Calculated properties

[rVV10] AgAlP2Se5S (P1) (remark: doubtful): reciprocal of the direction-averaged inverse hole effective mass = 0.604 mₑ